O atom loss from gas-phase PdOCl⁻ to give PdCl⁻ | ωB97M-V//ωB97X-D3(BJ) (remark: not checked against measurements) | dissociation energy (T = 0 K): 3.58 eV
gas-phase dissociation Mo(PhEt)(CO)⁺ → Mo(PhEt) + CO⁺, PhEt: ethylbenzene | ωB97M-V//ωB97X-D3(BJ) (remark: not checked against measurements) | dissociation energy (T = 0 K): 9.94 eV
gas-phase dissociation AlMe(NMe2)⁺ → Al(NMe2) + CH3⁺ | ωB97M-V//ωB97X-D3(BJ) (remark: not checked against measurements) | dissociation energy (T = 0 K): 5.16 eV
gas-phase dissociation SnH2(tBu)⁻ → SnH2 + tBu⁻ | ωB97M-V//ωB97X-D3(BJ) (remark: not checked against measurements) | dissociation energy (T = 0 K): 3.30 eV
the gas-phase dissociation Ru(cod)(CO)2⁺ → Ru(CO)2⁺ + cod, cod: 1,5-cyclooctadiene | ωB97M-V//ωB97X-D3(BJ) (remark: not checked against measurements; far from the other functionals) | dissociation energy (T = 0 K): 3.65 eV
breakup of the free negative ion AlCl3(C2H4)⁻ into AlCl2(C2H4) and Cl⁻ fragments | ωB97M-V//ωB97X-D3(BJ) (remark: not checked against measurements) | dissociation energy (T = 0 K): 2.68 eV
the gas-phase dissociation Ru(CO)(NH3)⁻ → Ru(NH3)⁻ (as loosely held pieces) + CO | ωB97M-V//ωB97X-D3(BJ) (remark: not checked against measurements) | dissociation energy (T = 0 K): 2.51 eV
F atom loss from gas-phase InF(NH2)2⁻ to give In(NH2)2⁻ | ωB97M-V//ωB97X-D3(BJ) (remark: not checked against measurements) | dissociation energy (T = 0 K): 4.08 eV
reaction RuH2(PF3)3⁺(g, rearranged) → RuH(PF3)3(g) + H⁺(g) | ωB97M-V//ωB97X-D3(BJ) (remark: not checked against measurements) | dissociation energy (T = 0 K): 8.53 eV
gas-phase dissociation BMe2(NSi2H6)⁻ → BMe(NSi2H6) + CH3⁻ | ωB97M-V//ωB97X-D3(BJ) (remark: not checked against measurements; the ion is at best metastable) | dissociation energy (T = 0 K): 3.51 eV
gas-phase reaction CF2CFCF2⁻ → C2F3 + CF2⁻, parent molecule: pentafluoroallyl radical | ωB97M-V//ωB97X-D3(BJ) (remark: not checked against measurements) | dissociation energy (T = 0 K): 4.55 eV
splitting of CF3CH2CH3⁺ in vacuum into neutral CF3 and the C2H5 cation, parent molecule: 1,1,1-trifluoropropane | ωB97M-V//ωB97X-D3(BJ) (remark: not checked against measurements) | dissociation energy (T = 0 K): 0.85 eV
fragmentation of gaseous AlCl(NCO)⁺ to Al(NCO)⁺ and a neutral Cl atom | ωB97M-V//ωB97X-D3(BJ) (remark: not checked against measurements) | dissociation energy (T = 0 K): 4.52 eV
gas-phase dissociation RuMe(CO)2⁺ → RuMe(CO) + CO⁺ | ωB97M-V//ωB97X-D3(BJ) (remark: not checked against measurements) | dissociation energy (T = 0 K): 8.62 eV
gas-phase dissociation Y(MeCp)2⁻ → Y(MeCp) + MeCp⁻ | ωB97M-V//ωB97X-D3(BJ) (remark: not checked against measurements; spin-contaminated; a ground state's spin is unsure) | dissociation energy (T = 0 K): 2.71 eV
gas-phase dissociation GeCl2(SMe2)⁺ → GeCl2 + Me2S⁺ | ωB97M-V//ωB97X-D3(BJ) (remark: not checked against measurements) | dissociation energy (T = 0 K): 0.95 eV
gas-phase dissociation AlCl3(NHMe2)⁻ → AlCl2(NHMe2)⁻ + Cl | ωB97M-V//ωB97X-D3(BJ) (remark: not checked against measurements; the ion is at best metastable; a dipole-bound anion wouldn't show in this basis) | dissociation energy (T = 0 K): 3.66 eV
the gas-phase dissociation MoCl5(NHMe)⁺ → MoCl5 + NHMe⁺ (rearranged) | ωB97M-V//ωB97X-D3(BJ) (remark: not checked against measurements; far from the other functionals; the ion is at best metastable) | dissociation energy (T = 0 K): -1.82 eV
the gas-phase dissociation FeH(CO)4⁺ → FeH(CO)3 + CO⁺ | ωB97M-V//ωB97X-D3(BJ) (remark: not checked against measurements; far from the other functionals) | dissociation energy (T = 0 K): 7.72 eV
the gas-phase dissociation Si(iPr)Cl3⁻ → Si(iPr)Cl2⁻ + Cl | ωB97M-V//ωB97X-D3(BJ) (remark: not checked against measurements) | dissociation energy (T = 0 K): 2.79 eV
gas-phase dissociation GeCl3(dmp)⁺ → GeCl3⁺ + dmp, dmp: 3-dimethylaminopropyl | ωB97M-V//ωB97X-D3(BJ) (remark: not checked against measurements) | dissociation energy (T = 0 K): 4.05 eV
gas-phase dissociation Si(allyl)F3⁻ → SiF3⁻ + allyl | ωB97M-V//ωB97X-D3(BJ) (remark: not checked against measurements; the ion is at best metastable) | dissociation energy (T = 0 K): 0.41 eV
gas-phase dissociation NHiPr⁻ → iPr + NH⁻, parent molecule: isopropylaminyl radical | ωB97M-V//ωB97X-D3(BJ) (remark: not checked against measurements) | dissociation energy (T = 0 K): 3.70 eV
gas-phase dissociation 2-C5F8⁻ → CF3CCCF2 + CF3⁻, parent molecule: octafluoro-2-pentyne | ωB97M-V//ωB97X-D3(BJ) (remark: not checked against measurements) | dissociation energy (T = 0 K): 2.83 eV